According to r²SCAN, W5Ta (P4/mmm) (+2% biaxial strain in the (001) plane) has a strain along the (001) plane normal of -1.627 %.
At the r²SCAN level, Ta2WGe2 (P4/mbm, #127) (ε_biax = -3% in the (001) plane) shows a strain along the (001) plane normal of 3.609 %.
According to PBEsol, TiMnCo6 (P4/mmm, #123) (ε_biax = +0.5% in the (001) plane) has a strain along the (001) plane normal of -0.457 %.
At the PBEsol level, Pr2Zr2O5S2 (I4/mmm) (+3% biaxial strain in the (001) plane) shows a strain along the (001) plane normal of -2.570 %.
At the HSE06 level, tetragonal LaVO4 (ε_biax = +0.75% in the (001) plane) shows a strain along the (001) plane normal of -0.366 %.
At the r²SCAN level, Y4RuNi3 (I4/mmm, #139) (ε_biax = +1.5% in the (001) plane) shows a strain along the (001) plane normal of -1.250 %.
According to r²SCAN, K2LaNb5O15 (P4/mbm) (-3.6% biaxial strain in the (001) plane) has a strain along the (001) plane normal of 1.432 %.
According to PBEsol, CrCo7 (P4/mmm, #123) (ε_biax = +1.5% in the (001) plane) (remark: doubtful) has a strain along the (001) plane normal of -1.706 %.
According to r²SCAN, L12 VPd3 (ε_biax = -0.5% in the (001) plane) (remark: doubtful: the run may have ended in a false, metastable or unconverged electronic or spin state) has a strain along the (001) plane normal of 0.446 %.
At the r²SCAN level, WTiO4 (I4_1md, #109) (ε_biax = +1.6% in the (001) plane) shows a strain along the (001) plane normal of -1.667 %.
According to PBEsol, Ti2FeAuCo2Al2 (P-4m2) (-0.75% biaxial strain in the (001) plane) has a strain along the (001) plane normal of 0.862 %.
According to PBEsol, VMnAl2 (P4/mmm) (-3% biaxial strain in the (001) plane) has a strain along the (001) plane normal of 4.407 %.
According to HSE06, Ag3PS4 (I-42m, #121) (ε_biax = -1% in the (001) plane) has a strain along the (001) plane normal of 1.396 %.
According to r²SCAN, Cu2ZnO4 (I4_1/a, #88) (ε_biax = -1.2% in the (001) plane) has a strain along the (001) plane normal of 0.866 %.
At the r²SCAN level, La2CuIrAs2O2 (P-4m2, #115) (ε_biax = -1.5% in the (001) plane) shows a strain along the (001) plane normal of 1.933 %.
At the r²SCAN level, Zr4N5 (I4/m, #87) (ε_biax = -0.8% in the (001) plane) shows a strain along the (001) plane normal of 0.596 %.
At the PBEsol level, Gd2AgZn (P4/mmm) (+2% biaxial strain in the (001) plane) shows a strain along the (001) plane normal of -2.362 %.
At the HSE06 level, Ruddlesden–Popper Li2SrNb2O7 (I4/mmm, #139) (ε_biax = -0.5% in the (001) plane) shows a strain along the (001) plane normal of 0.684 %.
At the HSE06 level, Mg2CdZnTe4 (I-42m) (-2% biaxial strain in the (001) plane) shows a strain along the (001) plane normal of 2.477 %.
At the PBEsol level, scheelite-type CaMoO4 (I41/a) (+1% biaxial strain in the (001) plane) shows a strain along the (001) plane normal of -0.752 %.
At the r²SCAN level, La4Ni6Au2SiGe7 (I-42m) (+2% biaxial strain in the (001) plane) shows a strain along the (001) plane normal of -1.948 %.
According to r²SCAN, CoB (I4_1/amd, #141) (ε_biax = +0.5% in the (001) plane) has a strain along the (001) plane normal of -0.382 %.
According to PBEsol, CoPt7 (I4/mmm, #139) (ε_biax = +0.8% in the (001) plane) has a strain along the (001) plane normal of -0.945 %.
According to r²SCAN, Zr5TaSi4 (P4/m, #83) (ε_biax = +1.2% in the (001) plane) has a strain along the (001) plane normal of -1.038 %.